{"formula": "GdYb4O5", "sg": "I4/m", "xc": "r2SCAN meta-GGA", "largest atom-resolved magnetic moment [μB]": 6.92, "volume magnetization μ_0M [T]": 0.00, "magnitude of the spin polarization at the Fermi level [%]": 0.0, "energy by which FM order is favored over the best competing order [meV per magnetic atom]": -6.7}
{"formula": "LiMn2F6", "sg": "C2", "xc": "r2SCAN+U", "largest atom-resolved magnetic moment [μB]": 4.19, "volume magnetization μ_0M [T]": 0.00, "energy by which FM order is favored over the best competing order [meV per magnetic atom]": -6}
{"formula": "SrCoGeO4", "sg": "Cc", "xc": "r2SCAN+U", "largest atom-resolved magnetic moment [μB]": 2.46, "volume magnetization μ_0M [T]": 0.00, "energy by which FM order is favored over the best competing order [meV per magnetic atom]": -1}
{"formula": "Cs2Mn3Ag14", "sg": "R-3m", "xc": "r2SCAN meta-GGA", "largest atom-resolved magnetic moment [μB]": 4.27, "volume magnetization μ_0M [T]": 0.38, "magnitude of the spin polarization at the Fermi level [%]": 26, "energy by which FM order is favored over the best competing order [meV per magnetic atom]": 13}
{"formula": "KFeI4", "sg": "I41/a", "xc": "r2SCAN+U", "largest atom-resolved magnetic moment [μB]": 3.85, "volume magnetization μ_0M [T]": 0.00, "energy by which FM order is favored over the best competing order [meV per magnetic atom]": -7}
{"formula": "BaCrCl4", "sg": "I41md", "xc": "DFT (PBE)", "largest atom-resolved magnetic moment [μB]": 3.36, "volume magnetization μ_0M [T]": 0.24, "energy by which FM order is favored over the best competing order [meV per magnetic atom]": 7}
{"formula": "KCeHg4", "sg": "F-43m", "xc": "DFT (PBE)", "largest atom-resolved magnetic moment [μB]": 1.26, "volume magnetization μ_0M [T]": 0.00, "magnitude of the spin polarization at the Fermi level [%]": 0.0, "energy by which FM order is favored over the best competing order [meV per magnetic atom]": -35}
{"formula": "Li2Mn5F12", "sg": "C2/m", "xc": "DFT (PBE)", "largest atom-resolved magnetic moment [μB]": 4.21, "volume magnetization μ_0M [T]": 0.70, "energy by which FM order is favored over the best competing order [meV per magnetic atom]": -28}
{"formula": "MnSbF8", "sg": "C2/c", "xc": "r2SCAN+U", "remark": "the magnetic order is undecided", "largest atom-resolved magnetic moment [μB]": 3.15, "volume magnetization μ_0M [T]": 0.00, "energy by which FM order is favored over the best competing order [meV per magnetic atom]": 0.0}
{"formula": "BaNi3O4", "sg": "C2/c", "xc": "r2SCAN+U", "largest atom-resolved magnetic moment [μB]": 1.62, "volume magnetization μ_0M [T]": 0.23, "energy by which FM order is favored over the best competing order [meV per magnetic atom]": -42}
{"formula": "Rb2TcI6", "sg": "Fm-3m", "xc": "r2SCAN+rVV10", "largest atom-resolved magnetic moment [μB]": 2.35, "volume magnetization μ_0M [T]": 0.00, "energy by which FM order is favored over the best competing order [meV per magnetic atom]": -16}
{"formula": "CrZn", "sg": "P4/mmm", "xc": "DFT (PBE)", "largest atom-resolved magnetic moment [μB]": 2.85, "volume magnetization μ_0M [T]": 0.00, "magnitude of the spin polarization at the Fermi level [%]": 0.0, "energy by which FM order is favored over the best competing order [meV per magnetic atom]": -240}
{"formula": "TlRuO4", "sg": "C2/c", "xc": "r2SCAN meta-GGA", "largest atom-resolved magnetic moment [μB]": 0.86, "volume magnetization μ_0M [T]": 0.00, "magnitude of the spin polarization at the Fermi level [%]": 0.0, "energy by which FM order is favored over the best competing order [meV per magnetic atom]": -15}
{"formula": "K3Ca2U3S8", "sg": "R-3m", "xc": "r2SCAN meta-GGA", "largest atom-resolved magnetic moment [μB]": 2.55, "volume magnetization μ_0M [T]": 0.00, "magnitude of the spin polarization at the Fermi level [%]": 0.0, "energy by which FM order is favored over the best competing order [meV per magnetic atom]": -16}
{"formula": "GdYF6", "sg": "P-1", "xc": "r2SCAN meta-GGA", "remark": "the magnetic order is undecided", "largest atom-resolved magnetic moment [μB]": 6.88, "volume magnetization μ_0M [T]": 0.74, "energy by which FM order is favored over the best competing order [meV per magnetic atom]": 0.0}
{"formula": "Ca(O2)2 (calcium superoxide)", "sg": "I4/mcm", "xc": "r2SCAN meta-GGA", "largest atom-resolved magnetic moment [μB]": 0.27, "volume magnetization μ_0M [T]": 0.00, "energy by which FM order is favored over the best competing order [meV per magnetic atom]": -12.5}